HfW$_2$O$_6$ (11$\bar{1}$) (space group P2$_1$/c)
functional: RPBE
RPBE molecular adsorption energy of CH$_4$: -0.14 eV